First-principles data

With PET-MAD-S 1.6 (machine-learned potential), we obtain for Ag1 F1 Ra1 S1 in P4/nmm a Hill shear modulus of 18.25 GPa, a modulus of elasticity (Hill average) of 48.79 GPa, a C11 of 87.00 GPa, a C12 of 27.73 GPa, a C13 of 39.63 GPa and a C33 of 61.50 GPa.
With PET-OMAD-S (machine-learned potential), we obtain for C1 Mo1 O2 Sr1 in P4/mmm a Hill shear modulus of 104.4 GPa, a modulus of elasticity (Hill average) of 264.4 GPa, a C11 of 360.8 GPa, a C12 of 120.0 GPa, a C13 of 90.63 GPa and a C33 of 372.6 GPa.
Calculations on Se1 Te1 V6 in P3 with MACE-MPA-0 (machine-learned potential) yield a Hill shear modulus of 51.93 GPa, a modulus of elasticity (Hill average) of 138.1 GPa, an ω_max(Γ) of the simulation cell of 168.8 cm-1, a ΔE relative to the Pm3̄ configuration of -17.58 meV/atom, a Poisson's ratio (Hill) of 0.330 and an aggregate compressional wave velocity V_P of 5.162 km s⁻¹.
With PET-OMAD-S (machine-learned potential), we obtain for Mo3 Ta4 in I4mm a Hill shear modulus of 62.33 GPa, a modulus of elasticity (Hill average) of 170.1 GPa, an energy per atom referenced to the C2/m structure of 48.73 meV/atom, a Poisson's ratio (Hill) of 0.365, an aggregate compressional wave velocity V_P of 4.495 km s⁻¹ and a v_t (polycrystal) of 2.074 km s⁻¹.
Calculations on Cd2 Hg4 Se3 Te3 in P3m1 with PET-OMat-S (machine-learned potential) yield a Hill shear modulus of 14.09 GPa, a modulus of elasticity (Hill average) of 37.49 GPa, a C11 of 59.65 GPa, a C12 of 26.47 GPa, a C13 of 23.89 GPa and a C33 of 63.53 GPa.
Calculations on Ge1 Mg1 N2 in Cm with r2SCAN yield a Hill shear modulus of 87.15 GPa, a modulus of elasticity (Hill average) of 221.6 GPa, a Poisson's ratio (Hill) of 0.272, an aggregate compressional wave velocity V_P of 7.945 km s⁻¹ and a v_t (polycrystal) of 4.449 km s⁻¹.
Calculations on Hg3 S4 Zn1 in Amm2 with Stillinger-Weber (force field) yield a Hill shear modulus of 22.67 GPa, a modulus of elasticity (Hill average) of 61.26 GPa, a Poisson's ratio (Hill) of 0.351, an aggregate compressional wave velocity V_P of 3.769 km s⁻¹, a v_t (polycrystal) of 1.806 km s⁻¹ and a Θ_D (elastic) of 210.3 K.
With MACE-MPA-0 (machine-learned potential), we obtain for In3 Ir4 Ti1 in I4/mmm a Hill shear modulus of 71.75 GPa, a modulus of elasticity (Hill average) of 192.2 GPa, a C11 of 279.7 GPa, a C12 of 137.7 GPa, a C13 of 174.7 GPa and a C33 of 260.4 GPa.